First-principles data

Q: What does r²SCAN+rVV10 give for the reaction Mo(CO)6 → MoC6O6(NH2)* (in which the surface's Si-N bond parts, with what it took from the surface in brackets) at a full inhibitor layer of butylamine (bound by BuNH2 → C4H11N*; 1.7 per nm²) on a-Si<sub>3</sub>N<sub>4</sub> with an areal density of 4.3 per nm² for NH<sub>2</sub> and 4.3 per nm² for NH (1.16 nm² cell) (remark: one patch of a glass that a learned potential made; the slab has a lower form)?
A: The reacting O-Si distance at the transition state is 1.85 Å, the reacting C-N distance at the transition state is 1.31 Å and the reacting Si-N distance at the transition state is 2.13 Å.